1. a-InGaZnO$_{4}$ cooled at a rate of 270 × 10¹² K/s, O atom (bonded to 1 In, 1 Ga and 1 Zn; 3.85 Å from the defect) at interstitial H (charge +1; as a hydroxyl; nearest metals Ga at 2.3 Å, In at 2.5 Å, Ga at 2.5 Å, Zn at 2.6 Å and Ga at 2.7 Å): r²SCAN (remark: such values missed their lab check; a learned potential made the glass) C_Q (e²qQ/h) of ¹⁷O 6.18 MHz, η$_{Q}$ 0.63